| formula | case | method | remark | result |
|---|---|---|---|---|
| CH3NH2 adsorbate on NbSi2(10-12), Si-terminated | - | rev-vdW-DF2 | this method missed its lab check; the surface itself rearranges | adsorption energy ΔE_ads (exothermic negative) -1.05 eV; reaction energy to form it from the gases CH4, NH3 and H2 -0.01 eV |
| MoO2Cl2 adsorbed on amorphous HfO2 with 6.7 OH per nm² | coverage 0.84 per nm², intact | HSE06-D3//r2SCAN+rVV10 | not checked against measurements; one small patch, and a learned potential made the glass | adsorbate binding energy E_b (more negative = stronger binding) -1.88 eV |
| AlCl3 adsorbed on GaN(0001), with OH on three in four of the top Ga atoms and H2O on the rest | coverage 0.95 per nm², intact | rev-vdW-DF2//r2SCAN+rVV10 | not checked against measurements; the slab has an unscreened polarization field; counts from the monomer, though the vapour can be largely dimers; the surface is metastable, as it has a lower form; a bond of the surface opens | adsorbate binding energy E_b (more negative = stronger binding) -2.54 eV |
| adsorbed SiCl3OH on Si-terminated tetragonal MoSi2(112) | - | rev-vdW-DF2 | this method missed its lab check | adsorption energy ΔE_ads (exothermic negative) -0.55 eV; ΔE_form (ref. H2O(g), SiH4(g), HCl(g), H2(g)) -3.83 eV |
| Zr(NEtMe)4 adsorbed on bare monoclinic ZrO2(-111) | molecular adsorbate, areal density 0.75 nm⁻² | ωB97M-V//r2SCAN+rVV10 | not checked against measurements | adsorbate binding energy E_b (more negative = stronger binding) -4.01 eV |
| H2S/β-Si3N4(0001) adsorption system with site densities of 6.0 per nm² for NH2 and 6.0 per nm² for NH | molecular adsorbate, areal density 0.67 nm⁻² | RPA+rSE@PBEsol//r2SCAN+rVV10 | not checked against measurements | adsorbate binding energy E_b (more negative = stronger binding) -0.26 eV |
| SiCl4 on a suspended single layer of MoSe2 | molecular adsorbate, areal density 0.66 nm⁻² | RPBE-D3//r2SCAN+rVV10 | not checked against measurements | adsorbate binding energy E_b (more negative = stronger binding) -0.44 eV |
| aniline adsorbed on TiN(111), with a full layer of O in the places of the next N | molecular adsorbate, areal density 1.08 nm⁻² | r2SCAN+rVV10 | not checked against measurements; an idealized termination; a bond of the surface opens | adsorbate binding energy E_b (more negative = stronger binding) -0.92 eV |
| Mo(110) with adsorbed MoOBr2 | - | r2SCAN+rVV10//rev-vdW-DF2 | the same calculation in rev-vdW-DF2 missed its lab check; some starts fell apart, so it may be short-lived | adsorption energy ΔE_ads (exothermic negative) -5.54 eV; formation energy relative to Mo(s), HBr(g), H2O(g) and H2(g) -4.75 eV |
| SiH4 adsorbed on Ru(0001) with an O precoverage of 11.8 nm⁻² | A = 1.02 nm² | RPBE//rev-vdW-DF2 | the same calculation in rev-vdW-DF2 missed its lab check on clean surfaces; it may split as it lands | adsorption energy ΔE_ads (exothermic negative) 0.13 eV |
| CH3C(CH3)O adsorbed on the Si/Ti-terminated Ti5Si3(0001) surface | - | optB88-vdW//rev-vdW-DF2 | the same calculation in rev-vdW-DF2 missed its lab check; the program warned about an electronic state | adsorption energy ΔE_ads (exothermic negative) -2.76 eV; reaction energy to form it from the gases CH4, H2O and H2 0.06 eV |
| Si(OEt)4 adsorbed on Ge(100)-(2×1), with one Cl on each dimer atom | molecular adsorbate, areal density 0.78 nm⁻² | HSE06-D3//r2SCAN+rVV10 | not checked against measurements | adsorbate binding energy E_b (more negative = stronger binding) -0.61 eV |
| SiMe3(NMe2) adsorbed on fluorinated rutile TiO2(110), with 5.2 terminal F and 5.2 bridging F per nm² | molecular adsorbate, areal density 0.87 nm⁻² | r2SCAN+rVV10 | not checked against measurements; the gap nearly closes, so it's sensitive to the cell and method; depends on the slab's thickness; the surface is metastable, as it has a lower form | adsorbate binding energy E_b (more negative = stronger binding) -1.00 eV |
| SiHMe3 adsorbed on Si0.5Ge0.5(100)-(2×1), with one H on each dimer atom | molecular adsorbate, areal density 0.82 nm⁻² | ωB97M-V//r2SCAN+rVV10 | not checked against measurements; one random arrangement of the alloy | adsorbate binding energy E_b (more negative = stronger binding) -0.41 eV |
| H2O adsorbed on the clean Cu(111) surface | molecular adsorbate, areal density 1.14 nm⁻² | RPA@PBEsol//r2SCAN+rVV10 | this method missed its lab check | adsorbate binding energy E_b (more negative = stronger binding) -0.19 eV |
| acetic acid adsorbed on fluorinated bixbyite In2O3(111), with 3.4 bridging F per nm² | molecular adsorbate, areal density 0.56 nm⁻² | ωB97M-V//r2SCAN+rVV10 | not checked against measurements | adsorbate binding energy E_b (more negative = stronger binding) -1.49 eV |